DFT results

Compound & Space group & Case & Functional & Remark & Equilibrium activation energy for diffusion by the Rh vacancy mechanism, relative to its most stable site (Rh-rich limit) [eV] & Activation energy for Rh-vacancy-mediated diffusion at equilibrium under Al-rich conditions, referenced to the most stable site [eV] \\
\hline
RhAl (rhodium aluminide) & Pm-3m, No. 221 & Ta in solid solution, rich limits from the elemental reference phases or the onset of spontaneous vacancy formation, neglecting secondary compound phases & PBEsol on r²SCAN geometries & the same calculation in r2SCAN missed its lab check; this route is in doubt & 9.08 & 3.46 \\